Calculated properties

| Formula | System | Functional | Remark | Result |
|---|---|---|---|---|
| amorphous InGaZnO4 | O atom (bonded to 1 In and 3 Zn at 1.94 to 2.33 Å), defect-free, quenched sample 1 | HSE06 on r2SCAN geometries | such values missed their lab check; a learned potential made the glass | quadrupole coupling C_Q of ¹⁷O 3.90 MHz |
| amorphous InGaZnO_x (In/Ga/Zn molar ratio 2/2/1) | O atom (bonded to 2 In, 1 Ga and 1 Zn; 2.80 Å from the defect) at interstitial H (charge -1; as a hydroxyl; nearest metals Zn at 2.5 Å, Ga at 2.5 Å, In at 2.8 Å, Zn at 2.8 Å and In at 3.0 Å) | HSE06 on r2SCAN geometries | such values missed their lab check; a learned potential made the glass; metals trap two of the electrons, and in HSE06 such forms are almost never as stable as charge +1 | quadrupole coupling C_Q of ¹⁷O 2.88 MHz |
| amorphous InGaZnO_x (In/Ga/Zn molar ratio 2/1/1) | O atom (bonded to 2 In and 1 Ga; 3.74 Å from the defect) at an O vacancy (charge 0; the missing O was bonded to 4 In; nearest metals In at 1.7 Å, In at 1.9 Å, In at 2.4 Å, In at 2.7 Å and In at 3.6 Å) | LAK on r2SCAN geometries | such values missed their lab check; a learned potential made the glass | quadrupole coupling C_Q of ¹⁷O 3.45 MHz |
| am-Ga2O3 | O atom (bonded to 3 Ga at 1.84 to 1.91 Å), defect-free, melt-quenched sample 4 | r2SCAN | such values missed their lab check; a learned potential made the glass | quadrupole coupling C_Q of ¹⁷O 7.18 MHz; field-gradient asymmetry η 0.08 |
| amorphous InGaZnO_x (In/Ga/Zn molar ratio 5/1/3) | O atom (bonded to 3 In and 1 Zn; 2.84 Å from the defect) at an O vacancy holding two H (charge 0; as two H on metals; the missing O was bonded to 2 In and 1 Zn; nearest metals In at 2.1 Å, In at 2.1 Å, Zn at 2.2 Å, In at 3.2 Å and Zn at 3.2 Å) | LAK on r2SCAN geometries | such values missed their lab check; a learned potential made the glass | quadrupole coupling C_Q of ¹⁷O -2.08 MHz |
| amorphous InGaZnO_x (In/Ga/Zn molar ratio 10/1/1) | O atom (bonded to 3 In at 2.10 to 2.15 Å) (the higher in coupling of 2 such), defect-free, melt-quenched sample 2 | LAK on r2SCAN geometries | such values missed their lab check; a learned potential made the glass | quadrupole coupling C_Q of ¹⁷O 4.51 MHz |
| amorphous In-Ga-Zn oxide (In:Ga:Zn = 1:1:4) | O atom (bonded to 1 Ga and 2 Zn at 1.82 to 1.94 Å), defect-free, quenched sample 4 | r2SCAN | such values missed their lab check; a learned potential made the glass | quadrupole coupling C_Q of ¹⁷O 5.49 MHz; field-gradient asymmetry η 0.70 |
| amorphous InGaZnO_x (In/Ga/Zn molar ratio 1/1/2) | O atom (bonded to 1 Ga and 2 Zn at 1.81 to 1.96 Å), defect-free, melt-quenched sample 2 | LAK on r2SCAN geometries | such values missed their lab check; a learned potential made the glass | quadrupole coupling C_Q of ¹⁷O 4.52 MHz |
| amorphous ternary oxide containing indium and gallium in a mole ratio of 1 to 1 | O atom (bonded to 2 In and 1 Ga at 1.90 to 2.14 Å), defect-free, melt-quenched sample 2 | HSE06 on r2SCAN geometries | such values missed their lab check; a learned potential made the glass | quadrupole coupling C_Q of ¹⁷O 6.33 MHz |
| amorphous ternary oxide containing indium and gallium in a mole ratio of 1 to 5 | O atom (bonded to 1 In and 2 Ga; 2.93 Å from the defect) at interstitial H (charge -1; as a hydroxyl; nearest metals Ga at 2.5 Å, In at 2.5 Å, Ga at 2.5 Å, Ga at 2.8 Å and In at 2.9 Å) | HSE06 on r2SCAN geometries | such values missed their lab check; a learned potential made the glass; metals trap two of the electrons, and in HSE06 such forms are almost never as stable as charge +1 | quadrupole coupling C_Q of ¹⁷O 5.78 MHz |
| amorphous InGaZnO_x (In/Ga/Zn molar ratio 1/4/1) | O atom (bonded to 1 In and 2 Ga; 3.27 Å from the defect) at an O vacancy (charge +2; the missing O was bonded to 1 In and 2 Ga; nearest metals Ga at 2.4 Å, In at 2.5 Å, Ga at 2.9 Å, Ga at 2.9 Å and Ga at 3.3 Å) | r2SCAN | such values missed their lab check; a learned potential made the glass | quadrupole coupling C_Q of ¹⁷O 5.23 MHz; field-gradient asymmetry η 0.47 |
| amorphous InGaZnO_x (In/Ga/Zn molar ratio 4/2/3) | O atom (bonded to 1 Ga and 2 Zn; 3.81 Å from the defect) at an O vacancy (charge +2; the missing O was bonded to 1 Ga and 2 Zn; nearest metals Zn at 2.0 Å, Ga at 2.1 Å, Zn at 2.3 Å, In at 3.5 Å and Ga at 3.6 Å) | r2SCAN | such values missed their lab check; a learned potential made the glass; the sign means little, as η is near 1 | quadrupole coupling C_Q of ¹⁷O 2.86 MHz; field-gradient asymmetry η 0.95 |
| amorphous In-Ga oxide (In:Ga = 1:2) | O atom (neighbours Ga at 1.81 Å (which has 4 O), Ga at 1.89 Å (6 O), In at 2.03 Å (5 O); 2.52 Å from the defect) at an O vacancy (charge 0; the missing O was bonded to 2 In and 2 Ga; nearest metals Ga at 1.8 Å, In at 1.8 Å, Ga at 2.2 Å, In at 2.8 Å and Ga at 3.5 Å) | LAK on r2SCAN geometries | such values missed their lab check; a learned potential made the glass; includes a lasting rearrangement of the glass | quadrupole coupling C_Q of ¹⁷O 4.90 MHz; field-gradient asymmetry η 0.10 |
| amorphous InGaZnO_x (In/Ga/Zn molar ratio 3/1/2) | O atom (bonded to 2 Ga and 1 Zn at 1.83 to 1.96 Å), defect-free, melt-quenched sample 1 | r2SCAN with semicore states | such values missed their lab check; a learned potential made the glass | quadrupole coupling C_Q of ¹⁷O 5.36 MHz |
| amorphous In-Ga-Zn oxide (In:Ga:Zn = 3:1:1) | O atom (bonded to 2 In and 1 Zn at 1.87 to 2.11 Å), defect-free, quenched sample 3 | r2SCAN with semicore states | such values missed their lab check; a learned potential made the glass | quadrupole coupling C_Q of ¹⁷O 5.24 MHz |
| am-In2O3 | O atom (bonded to 4 In; to 3 In without the defect; 2.91 Å from the defect) at interstitial H (charge -1; as a hydroxyl; nearest metals In at 2.2 Å, In at 2.4 Å, In at 2.5 Å, In at 3.0 Å and In at 3.4 Å) | HSE06 on r2SCAN geometries | such values missed their lab check; a learned potential made the glass; it may ionize in a larger cell; metals trap two of the electrons, and in HSE06 such forms are almost never as stable as charge +1 | quadrupole coupling C_Q of ¹⁷O -4.45 MHz |